First-principles data

At the DD-PBE0 level, SrPbF6 in R-3 shows a calculated smallest direct gap of 6.982 eV.

According to PBEsol, Ni2 Pt12 Ru1 in I4/m, #87 has a calculated band gap of 0.00 eV.

At the HSE06+D3(BJ) level, Se1 Te1 in C2/m, #12 (+2% biaxial strain in the (001) plane) shows a calculated band gap of 0.00 eV. When unstrained Se0.5Te0.5 (alloy, P3121) is measured, the optical gap is 0.75 eV (approximate, nominal composition, optical absorption).

At the PBEsol level, Cs1 K1 Se1 Te1 in P3m1, #156 (-1.2% uniaxial strain along [11-20]) shows a mean electron effective mass of 0.29 electron masses.